With r2SCAN, we obtain for CaYb2Mg3Si3 in Amm2 a net magnetization of 0.0 μ_B/atom. With r2SCAN+U, we obtain for LiNbO3-type FeScO3 in R3c a net magnetization of 0.0 μ_B/atom. With r2SCAN, we obtain for intermetallic Ac2Au2In in P4/mbm, tetragonal a net magnetization of 0.0 μ_B/atom. Calculations on intermetallic BaAg3Al2 in P6/mmm, hexagonal with r2SCAN yield a net magnetization of 0.0 μ_B/atom. Calculations on LiCoO2 in P-1 with r2SCAN yield a net magnetization of 0.2 μ_B/atom. Calculations on Cu2Hg3S2Cl6 in P-1, triclinic with r2SCAN+rVV10 yield a net magnetization of 0.0 μ_B/atom. Calculations on the cesium copper scandium bromide Cs2CuScBr6 in Fm-3m, cubic with r2SCAN+rVV10 yield a net magnetization of 0.0 μ_B/atom. Calculations on the nickel sulfide Ni2S5 in P2_1, monoclinic with PBE yield a net magnetization of 0.0 μ_B/atom. With PBE, we obtain for the magnesium nickel germanide Mg2NiGe in I4/mmm, tetragonal a net magnetization of 0.0 μ_B/atom. With PBE, we obtain for PbGeF6 in R-3m, rhombohedral a net magnetization of 0.0 μ_B/atom. With PBE, we obtain for the rubidium manganese sulfide RbMn2S2 in I4/mmm, tetragonal a net magnetization of 0.0 μ_B/atom. Calculations on the iron niobium chloride FeNbCl6 in P-1, triclinic with r2SCAN+U yield a net magnetization of 0.4 μ_B/atom.